crystal & space group & case & method & remark & result \\
\hline
isolated Cu adatom at the B-type step (triangular microfacet) on Rh(111) & - & - & transition-state theory on r2SCAN+rVV10 with PBEsol's prefactor & this method missed its lab check on barriers; the slab's magnetism may be an artefact; the prefactor is assumed, and may be tenfold off & rate per path of descending the step by exchange (25 °C) 210 s⁻¹; rate per path of descending the step by exchange (100 °C) 21000 s⁻¹; rate per path of descending the step by exchange (250 °C) 4.1e+06 s⁻¹; rate per path of descending the step by exchange (400 °C) 7.6e+07 s⁻¹ \\
the aqueous cleavage of the Si-Si bond of SiH(SiH3)2-SiH3 (a cluster model of silicon) by acid hydrolysis with H3O⁺ & - & 3 further explicit waters, etchant at 1 mol/L, direct path with no adduct & r2SCAN-D4/SMD//B3LYP-D4 & this method missed its lab check; probably too high, as the hydronium must stay beside the bond & Gibbs energy barrier at 25 °C (largest rise from the reactants or any minimum reached first) 183.6 kJ/mol; log10 of the Eyring rate per bond in s⁻¹ (25 °C, 1 mol/L of etchant) -19.4 \\
amorphous Al$_2$O$_3$ capacitor with TiN(001) electrodes and 5.2 excess O atoms per nm² & - & N atom (bonded to 6 Ti at 1.97 to 2.55 Å; 2.2 Å from the defect's centre; 1.9 Å into the electrode from the electrode's outer plane) at interstitial O (3.2 Å into the electrode from the electrode's outer plane) in a stack & PBEsol ΔSCF on r2SCAN geometries & atoms' shifts narrowly missed their lab check; one small model of the interface; the stack has a lower, rebuilt form & core-level N 1s binding-energy shift (relative to the same atom without the defect) -0.64 eV; initial-state part of the N 1s shift (relative to the same atom without the defect) -0.45 eV; final-state (screening) part of the N 1s shift (relative to the same atom without the defect) -0.19 eV \\
Si(100)-(2×1), with one H on each dimer atom & - & reaction Si-H* + SiMe3(NC4H8) → Si-SiMe3* + pyrrolidine (ligand exchange on a hydrogen-ended surface), 1.18 nm² cell & ωB97M-V//r2SCAN+rVV10 with a CCSD(T) cluster correction & not checked against measurements & adsorption energy before reaction (negative if bound) -0.60 eV; reaction energy (from the separated reactants to the separated products) 0.12 eV; reaction energy (from the separated reactants to the adsorbed products, before desorption) -0.31 eV; desorption energy of the gaseous product 0.43 eV \\
gas-phase reaction Mo(NtBu)2(OEt)2 → Mo(NtBu)2(OEt) + OEt & - & - & a collision-limit estimate on ωB97M-V//PBE0-D3(BJ) & not checked against measurements & log10 of an upper bound on the high-pressure rate constant in s⁻¹ (200 °C) -19.5; log10 of an upper bound on the high-pressure rate constant in s⁻¹ (300 °C) -12.4; log10 of an upper bound on the high-pressure rate constant in s⁻¹ (400 °C) -7.3 \\
OH-terminated α-cristobalite SiO$_2$(101), 4.9 single SiOH/nm² & - & reaction O-AlMe2* + N2O → O-AlMe(OMe)* + N2 (oxidant's insertion; following O-H* + AlMe3 → O-AlMe2* + CH4; the grafted Al is bonded to one O and one OH of the surface), 1.63 nm² surface cell & ωB97M-V//r2SCAN+rVV10 & not checked against measurements & activation barrier (from the adsorbed state) 1.92 eV; transition-state energy (relative to the separated reactants) 1.58 eV; reverse barrier (from the adsorbed products) 5.84 eV; overall barrier (largest rise from any state to a later one, desorption included) 1.92 eV \\
VSi$_2$ & P6$_2$22 & suspended 0.65 nm diameter [2-1-10]-oriented nanowire, longitudinal transport at 300 K, one 12-atom V$_4$Si$_8$ unit per period & RPBE on rescaled r2SCAN geometries & not checked against measurements; partly reconstructed from the ideal cut; functionals differ widely on its moments & ballistic conductance (Fermi level shifted by -0.2 eV) 2.00 G₀; ballistic conductance (Fermi level shifted by -0.1 eV) 2.10 G₀; ballistic conductance (Fermi level shifted by +0.1 eV) 1.52 G₀; ballistic conductance (Fermi level shifted by +0.2 eV) 1.54 G₀ \\
TiBr$_3$⁻ formation by electron attachment to gas-phase TiClBr$_3$ with loss of a neutral chlorine atom & - & - & PBE0-D3(BJ)//ωB97X-D3(BJ) & not checked against measurements & thermochemical threshold energy at 0 K 1.55 eV \\
zinc blende Zn0.67Mg0.33O with Na on 4.17% of the cation sites and compensating vacancies on 2.08% of the O sites & - & stress-free, one quasi-random Zn30Mg16Na2O47 cell & HSE06 on r2SCAN+rVV10 geometries & not checked against measurements & highest filled level relative to the wurtzite phase's (aligned at the anions) 0.06 eV; lowest empty level relative to the wurtzite phase's (aligned at the anions) -0.17 eV \\
wurtzite GaN & P63mc & Ca on Ga's site next to interstitial H, charge 0, Cs symmetry, local vibrational mode: the 3rd highest of 4, a bend or wag of H across its bond to N & r²SCAN & - & harmonic wavenumber 1034 cm-1 \\
an isolated pair of neutral Pd and In atoms & - & lowest electronic state found, relative to the separate atoms & scalar-relativistic LDA & not checked against measurements & interaction energy (1.4 Å apart) 41.75 eV; interaction energy (1.5 Å apart) 25.39 eV; interaction energy (1.6 Å apart) 14.77 eV; interaction energy (1.8 Å apart) 3.457 eV; interaction energy (2 Å apart) -1.119 eV; interaction energy (2.2 Å apart) -2.770 eV \\
Mo & Im-3m & step along [001] on the (110) surface, unreconstructed, one layer high & RPBE on rescaled PBEsol geometries & not checked against measurements; not resolved from the numerical error & step-step repulsion coefficient A (in an energy per length of A/w² for terraces of width w) -248 meV Å \\